Computed values

| Compound | Space group | Case | Functional | Remark | Result |
|---|---|---|---|---|---|
| pristine (0001) face of the α polymorph of Al2O3 | - | ordered monolayer of the carboxylic acid C7H5F9O2 (R-COOH → RCOO* + H*, R = 1H,1H,2H,2H-perfluorohexyl, H* on a surface anion) | optB88-vdW on rev-vdW-DF2 geometries | not checked against measurements; a small difference, which magnifies errors; at one density or more, includes a rearrangement of the surface; at one density or more, a surface atom has sunk, which raises the work function, and another form may be as low | reaction energy ΔEr per molecule inserted into the monolayer (from 2.04 to 2.56 molecules/nm², negative if downhill) -2.3 eV |
| NiAl | Pm-3m | adsorbed atomic H on the (110) surface, unreconstructed, with the step along [1-11], on the vicinal (5 4 -1) surface with terraces 10.5 Å wide, one H per 9.9 Å of step, with H at the step, bonded to 1 Ni of the step's edge and 1 Ni of the terrace | GGA-PBEsol | - | height relative to the unrelaxed step edge, lesser of its 2 distinct values 0.87 Å; height above the unrelaxed step edge, the higher of its 2 distinct values 0.89 Å; lateral offset from the unrelaxed step edge toward the lower terrace, smaller of 2 distinct values -1.38 Å; horizontal offset from the bulk-terminated step edge towards the lower terrace, largest of its 2 distinct values -1.10 Å; minimum H-Ni distance 1.65 Å |
| ZrO2(001) (monoclinic, hydroxylated, bridging OH at 7.5 nm⁻²) | - | Cl atom (in Cl2HHfO; bonded to Hf; accepting an H bond from O; one of 2 alike) of the adsorbed product of the step O-HfCl3* + H2O → O-HfCl2(OH)* + HCl (earlier: HfCl4 binds at O-H and loses Cl as HCl), areal coverage of 0.93 per square nanometer | r2SCAN ΔSCF on r2SCAN+rVV10 geometries | its lab check passed, but had no case like this; the product may have lower forms | Cl 2p3/2 BE (vs. E_vac of the adsorbate-free surface, one-point calibration to experiment) 203.26 eV |
| missing W atom near the interface between an h-BN overlayer and monolayer WSe2 | - | 3.2 Å into the monolayer WSe2 from interface 2, at a site bonded to 6 Se, Fermi level at the VBM of monolayer WSe2, against bcc W | r2SCAN+rVV10 | one site in one model; includes a wider rearrangement of the stack; not converged with the cell's size; not checked against measurements | defect formation energy in charge state +1 5.78 eV; defect formation energy in charge state 0 5.56 eV |